When cubic Co4OBr6 (space group No. 216) is calculated with r2SCAN+U, the crystal density is 4.14 g/cm³.
We ran r2SCAN meta-GGA on orthorhombic Cs2PtAs2 (space group No. 63) and found that its crystal density is 5.57 g/cm³, its formation energy ΔEcp relative to the most competing phases is 5 meV per atom and its cohesive energy (E_coh) is 3.21 eV/atom.